Computed values

The reaction O-H* + O-Zr(C5H5)(NMe2)2* → (O)2Zr(C5H5)(NMe2)* + HNMe2 (later ligand exchange; following O-H* + ZrCp(NMe2)3 → O-Zr(C5H5)(NMe2)2* + HNMe2; the grafted Zr is bonded to one O of the surface) on non-crystalline SiO2 with 4.1 surface OH per nm² (1.45 nm² slab cell) was studied in rev-vdW-DF2//r2SCAN+rVV10 (remark: r2SCAN+rVV10 missed its lab check on barriers; one patch of a glass that a learned potential made), where its forward activation energy equals 0.38 eV, its reverse barrier from the adsorbed products equals 0.74 eV and its overall energy barrier including desorption (largest rise from any state to a later one) equals 0.50 eV.

Within RPBE//r2SCAN+rVV10, the reaction H* + H* → H2(g) (recombinative desorption) at facing atoms of two dimer rows (Si-H and Si-H) on clean Si(001)-(2×1) apart from the reaction site (2.36 nm² slab cell) (remark: r2SCAN+rVV10 missed its lab check on barriers; a bare dimer is flat rather than buckled in some state; a spin crossing wasn't calculated; a state with two lone dangling bonds may have a lower, spin-polarized form; its electronic state is in doubt) is found to have a forward activation energy of 2.35 eV and a reverse barrier from the adsorbed products of 0.44 eV.